Computed values

α-cristobalite SiO2(101) with 4.9 single silanols per nm², band of the O-H stretch of OH bonded to Hf and Si (one mode per cell) at the reacting site before the step Hf-O-H* + Ti(OMe)4 → Hf-O-Ti(OMe)3* + MeOH (earlier: HfCl4 binds at O-H and loses Cl as HCl, then H2O replaces the grafted group's Cl with OH, releasing HCl (three times)), 1.6 nm² cell by GGA-PBEsol (remark: not checked against measurements; rough, from few k-points) → infrared intensity per cell, sum of the two in-plane polarizations 170 km/mol